Calculated properties

With GGA-PBEsol, we obtain for TiSiC2 (P3m1) (+1% uniaxial strain along [0001]) a mean transverse strain of -0.283 %.
With GGA-PBEsol, we obtain for Ga$_3$AlAs$_4$ (gallium aluminum arsenide) (P3m1) (uniaxial strain ∥ [0001]: +1.5%) a mean transverse strain of -0.267 %.
Calculations on Cd$_6$HgTe$_7$ (cadmium mercury telluride) (R3m) (uniaxial strain ∥ [0001]: -1.5%) with GGA-PBE yield a mean transverse strain of 0.422 %.
With PBE+D3(BJ), we obtain for Fe$_2$SeTe (P4/nmm) (uniaxial strain ∥ [110]: +2%) a mean transverse strain of -0.544 %.
Calculations on Sr$_2$NbTiO$_6$ (strontium niobium titanium oxide) (P4/mmm) (uniaxial strain ∥ [001]: -1.6%) with GGA-PBE yield a mean transverse strain of 0.342 %.
With rev-vdW-DF2, we obtain for Sn$_2$VS$_5$Se (P3m1) (uniaxial strain ∥ [1-100]: -0.8%) a mean transverse strain of 0.226 %.
With LDA, we obtain for Zn$_5$S$_3$Se$_2$ (R3m) (uniaxial strain ∥ [1-100]: -1.2%) a mean transverse strain of 0.366 %.
With GGA-PBEsol, we obtain for CuPt-ordered GaInSb$_2$ (uniaxial strain ∥ [11-20]: +1%) a mean transverse strain of -0.281 %.